Calculated properties

Task: estimate the r²SCAN result for Zn2Ru(CN)6 (P-31m).
Answer: ΔE<sub>f</sub> 0.12 eV atom⁻¹

Task: estimate the r²SCAN+U result for MnPa<sub>2</sub>O<sub>6</sub> (C2/c, no. 15).
Answer: ΔE<sub>f</sub> -3.57 eV atom⁻¹